DFT results

nickel (Fm-3m), step edge parallel to [011] between (100) terraces, no reconstruction, monolayer-high, from the (7 -1 1) vicinal surface with 8.6 Å wide terraces by LDA on rescaled PBEsol geometries (remark: such dipoles came out smaller than the few measured ones) => step-induced dipole moment μ per edge repeat (μ > 0 lowers the work function) 0.069 D